According to HSE06, C1 K1 P1 [Cc] has a theoretical energy gap of 3.86 eV. According to r2SCAN, As5 B1 Ga4 [I-4] has a theoretical minimum vertical band gap of 1.444 eV. At the PBEsol level, CuBC4N4 [P-43m] (+2.4% biaxial strain in the (111) plane, other dimensions held) shows a low-frequency dielectric constant of 3.3. At the PBEsol level, YBi3O4Se2 [Amm2] shows a low-frequency dielectric constant of 71.2. According to PBEsol, L12 Pd3Sn [Pm-3m] (-0.75% biaxial strain in the (111) plane) (remark: without LO-TO splitting) has a maximum zone-center phonon frequency (no LO-TO splitting) of 215 1/cm. According to LDA, Mg1 O3 Zn2 [Cc] (remark: doubtful: it includes the strain energy of another functional's geometry) has a heat of formation of -2.14 eV atom⁻¹. At the PBEsol level, Nb3CN2 [Cm] shows a longitudinal wave velocity of the polycrystalline aggregate of 8.420 km s⁻¹, a transverse acoustic velocity vT in polycrystalline form of 4.870 km s⁻¹ and a Debye temperature from elastic constants of 727.2 K. At the HSE06 level, B2 Ir1 Ni1 Sr1 [I-4m2] shows a V/N of 14.8 Å^3/atom. At the PBEsol level, C1 N1 Ru1 Ti3 [Imm2] shows a V/N of 12.2 Å^3/atom. At the GFN1-xTB (tight binding) level, GaAlP2 [R-3m] (+3% biaxial strain in the (0001) plane) shows a total energy per atom referenced to zero strain of 10.99 meV/atom and a half-trace of the in-plane stress tensor (compression negative) of 2.272 GPa. According to r²SCAN+rVV10, Al1 Mn1 Pt1 Rh1 [F-43m] has a heat of formation of -0.90 eV atom⁻¹. At the PBEsol level, Al1 As3 N1 Sb3 [Cm] (+3% biaxial strain in the (001) plane, other dimensions held) shows a lowest ω_opt(Γ) (< 0 if imaginary) of 29.95 1/cm.